According to r2SCAN+rVV10, SF6 adsorbed on Si(111), with one H on each top Si atom (coverage 0.87 per nm², intact) has a distortion energy of the surface on adsorption of 0.00 eV, an E_def(adsorbate) of 0.00 eV, an interaction energy of the deformed adsorbate and surface of -0.17 eV and a ΔE_c,nl on adsorption (nonlocal dispersion term) of -0.14 eV.